Formula, Space group, System, Theory, Remark, Result, experimental value
3C-SiC, F-43m, -, PBE, -, calculated minimum direct energy gap 4.527 eV, "smallest direct gap = 6.0 eV (3C, 298 K)"
Sn₃Zn₂O₅, I4/mmm, -, PBEsol, -, E_f -1.1 eV atom⁻¹, -
Ti4VC5, R-3m, -, LAK, -, calculated energy band gap 0.0 eV, -
rock-salt germanium monosulfide, Fm3̄m, at p = 2 GPa, PBEsol, -, unit-cell parameter a 5.289 angstrom; density ρ 4.699 g/cm3; nearest-neighbor distance averaged over all atoms 2.645 angstrom, GeS (amorphous) at ambient pressure: density = 3.31 g/cm³ (freshly precipitated powder)
K4BeP2, R-3m, -, PBE, -, E_f -0.4 eV atom⁻¹, -
Zr₂CN, R3̄m, "biaxial ε∥ = +0.5%, (0001) plane", PBEsol, -, strain perpendicular to the (0001) plane -0.320 %, -
Cu2SnS3, Cc, +2.4% biaxial strain in the (001) plane, r2SCAN, -, maximum distance from Cu to its first-shell neighbors 2.376 angstrom; strain perpendicular to the (001) plane -1.693 %, -
KScTi₂O₆, P4/mmm, -, PBE, -, V/N 12 Å³/atom, -
Ga₃N₂Sb, P6₃mc, -, SevenNet-l3i5 (machine-learned potential), -, V/N 16 Å³/atom, -
Ba₂TiTaO₆, P4/mmm, -, SevenNet-0 (machine-learned potential), -, E_f -3.1 eV atom⁻¹, -
WReTe₄, P6̄m2, at p = 1 GPa, rVV10, -, V/N 26 Å³/atom, -
rock-salt lithium fluoride, -, at p = 5 GPa, LDA, -, calculated minimum direct energy gap 9.689 eV, LiF (Fm-3m) at ambient pressure: band gap = 14.2 eV (bulk)
Cs₂SnCl₃I₃, R3m, -, PBEsol, -, electron effective mass 0.28 m0, -
beta-silicon nitride, -, "+2.25% strain along the [0001] axis, no transverse cell relaxation", PBE, -, energy relative to the unstrained structure 8.333 meV atom⁻¹; stress along the uniaxial loading direction (positive for tension) 11.06 GPa, -
Sc₂In₃GaN₆, Cm, "biaxial ε∥ = -2.4%, (001) plane", PBEsol, -, unit-cell parameter a 9.873 angstrom; length of lattice vector b 4.457 angstrom; unit-cell parameter c 6.455 angstrom; density ρ 7.177 g/cm3; nearest-neighbor distance averaged over all atoms 2.160 angstrom; d_min(N–first shell) 2.086 angstrom, -
InGaO₃, R3c, "biaxial ε∥ = -1.5%, (0001) plane", PBEsol, without LO-TO splitting, highest Γ-point phonon frequency 651 cm-1, -
cristobalite-like boron arsenate, -, uniaxial strain ∥ [110]: +3%, PBE, -, strain averaged over the two transverse directions -0.560 %, -
VFeTiO₅, Cm, -, HSE06, -, calculated minimum direct energy gap 1.921 eV; largest atomic spin magnetic moment 3.726 μ_B, -
MoCSi, I4mm, "biaxial ε∥ = +1.6%, (001) plane", PBEsol, -, calculated energy band gap 0.0 eV, -
SnZrNb₂O₈, Pmm2, -, SevenNet-0 (machine-learned potential), -, frequency of the lowest Γ-point optical mode (negative values denote imaginary frequencies) -114.9 cm-1, -
Ga₂Ge₂S₅, -, "2D slab, with the lattice vectors of Sc₂Ge₂S₅", LDA, -, workfunction 5.8 eV, -
ordered In₀.₈Ga₀.₂As₀.₂Sb₀.₈, R3̄m, -, r2SCAN, -, E_f 0.0 eV atom⁻¹, -
ordered Ba₀.₅Ca₀.₅ZrO₃, P4/mmm, at p = 12 GPa, PBE, -, electron effective mass 0.49 m0, -
ordered YSc₀.₅In₀.₅N₂, P2/m, "biaxial ε∥ = -1.5%, (010) plane", MACE-MPA-0+D3(BJ) (machine-learned potential), -, frequency of the lowest Γ-point optical mode (negative values denote imaginary frequencies) 114.3 cm-1, -
Cr₃Ge, Pm3̄m, -, PBEsol, -, electronic DOS in a window of about ±0.2 eV centered on the Fermi energy 1.421 states/eV per atom; mean carrier speed at the Fermi energy 2.323 10⁵ m/s, -
InGa4N5, Imm2, -, PBE, -, V/N 13 Å³/atom, -
cubic LAO, -, uniaxial strain ∥ [001]: +1%, revPBE, -, calculated energy band gap 3.2 eV, "unstrained LaAlO3 (perovskite, R-3c): band gap = 5.6 eV"
Ba₃ZnP₂Se, P4/mmm, with the lattice vectors of Ba₃ZnP₂S, HSE06@PBE, -, calculated energy band gap 0.9 eV, -
monoclinic KO₃Cl, -, shear strain of +0.75% between the [100] and [010] directions, PBEsol, -, frequency of the lowest Γ-point optical mode (negative values denote imaginary frequencies) 52.46 cm-1; direction-averaged optical dielectric constant 2.313; orientationally averaged refractive index in the long-wavelength limit 1.521, "unstrained KO3Cl (monoclinic, P21/m): refractive index = 1.409 (at 589 nm, lower of two listed indices)"
LuAlGa2O6, Cm, -, MACE-MPA-0 (machine-learned potential), doubtful; without LO-TO splitting, highest Γ-point phonon frequency 736 cm-1, -
HfZrCl8, P2, +2.25% shear strain between [100] and [010], HSE06@PBE, -, calculated minimum direct energy gap 5.232 eV, -
selenium diiodide, P4₂/mnm, -, PET-OMat-S+D3(BJ) (machine-learned potential), -, V/N 41 Å³/atom, -